At the DFT-PBEsol level, CdHgTe2 (P3m1) (+1% biaxial strain in the (0001) plane) shows an E_strain of 1.421 meV atom⁻¹ and a mean biaxial stress (tension positive) of 0.721 GPa.
According to MACE-MPA-0 (machine-learned potential), TlCu3HfSe4 (P-43m) (remark: without LO-TO splitting) has a maximum zone-center phonon frequency (no LO-TO splitting) of 262 cm^-1.
At the MACE-MPA-0 (machine-learned potential) level, Y3AlO6 (Cm) (remark: without LO-TO splitting) shows a maximum zone-center phonon frequency (no LO-TO splitting) of 749 cm^-1.
At the DFT-PBEsol level, HfPtS4 (P2/m) (remark: doubtful: the k-points may have missed a band edge, or a crossing of bands) shows an electron effective mass of 0.39 m_e.
At the PET-MAD-S 1.6 (machine-learned potential) level, Sc3InN4 (I4/mmm) (-1% biaxial strain in the (001) plane) shows a volume of 11.5 Å^3/atom.
According to DFT-r2SCAN, Fe7Ru (P-6m2) (at 8 GPa) (remark: doubtful) has a calculated bandgap of 0.00 eV.
At the PW91 level, Rb2Cr2O7 (C2/c) shows a calculated bandgap of 2.78 eV.
According to SevenNet-l3i5 (machine-learned potential), Ta3Co3GeSi2 (P-6) has a volume of 13.7 Å^3/atom.
At the DFT-PBEsol level, an atomically thin sheet of W3MoS8 shows an EA of 3.96 eV.
At the PBE+D3(BJ) level, CdI2-type PtSe2 shows a wavenumber of the lowest-lying optical phonon at the Brillouin zone centre (negative if imaginary) of 158.6 cm^-1.
According to MACE-MPA-0 (machine-learned potential), SrZnOTe (Cmcm) has a volume of 26.7 Å^3/atom.
At the HSE06@PBE level, K2TaNbO6 (R3m) shows a calculated bandgap of 3.85 eV. When KTa0.5Nb0.5O3 (alloy) is measured, the band gap is 3.6 eV.